Calculated properties

| compound | space group | case | theory | result |
|---|---|---|---|---|
| Co2NiPtGe2Si2 | P4mm | m/n superlattice, m = 2, n = 2 | PBEsol | highest spin magnetic moment among all atomic sites 0.359 Bohr magnetons |
| OsAsP | P21212 | 2 + 2 superlattice | PBEsol | hole effective mass (harmonic mean over directions) 1.119 mₑ; polycrystalline shear modulus in the Voigt-Reuss-Hill approximation 141.1 GPa; E_VRH 344.4 GPa; Poisson's ratio (Voigt–Reuss–Hill average) 0.220; aggregate compressional wave velocity V_P 6.148 km s⁻¹; transverse wave speed c_T in a polycrystalline solid 3.683 km s⁻¹ |